Calculated properties

PtPdSi (Amm2, no. 38) | PET-OMAD-S (machine-learned potential) | volume 14 Å³/atom
ordered Cd₀.₃₇₅Zn₀.₆₂₅Te (Pmm2, no. 25) | r²SCAN+rVV10 | calculated widest gap near the Fermi level 1.448 eV | calculated gap between filled and empty levels 1.448 eV
GaAl₅P₃As₃ (Pmm2, no. 25), P_Al⁰ center (site 5 of 5), supercell of 24 atoms | r²SCAN | mean outward shift of the defect site's first shell of neighbours 0.054 Å | largest shift of a host atom 0.062 Å
Mg₃Zn₂In (P4/mmm, no. 123) | GGA-PBEsol | density of states within about 0.2 eV of the Fermi level 0.338 states/eV per atom